| crystal | space group | method | work function Φ [eV] |
|---|---|---|---|
| ThB<sub>2</sub>C(0001) slab | #166 | r²SCAN | 2.86 |
| TiCr<sub>2</sub>Ni<sub>9</sub>(113) slab | #123 | GGA-PBEsol | 5.04 |